Formula & Space group & Method & Result \\
\hline
C$_{6}$H$_{16}$Cu$_{2}$F$_{4}$N$_{2}$O$_{6}$P$_{2}$ & P2$_{1}$/c, no. 14 & r2SCAN+rVV10 & mean electron mass 22.00 electron masses \\
Sc6MgTe2 & P-62m & r2SCAN & colour CIELAB (L*) 72; colour CIELAB (a*) 4; colour CIELAB (b*) 3; colour CIELAB (C*) 5 \\